Computed values

| formula | space group | case | functional | remark | surface energy σ [J/m²] |
|---|---|---|---|---|---|
| Sr₄Be₄Ge₁₉ | I4̄3m, no. 217 | (221) slab | DFT (r2SCAN) | may be polar | 1.02 |
| LiCd₂AlSiP₄ | C2, no. 5 | (101) slab | DFT (r2SCAN) | - | 0.94 |
| Sc₂Rh₃Al₉ | C2/c, no. 15 | (110) slab | DFT (r2SCAN) | - | 1.87 |
| NiPdSb2 | P-3m1 | (01-11) surface, no spin | r2SCAN+rVV10 | - | 1.15 |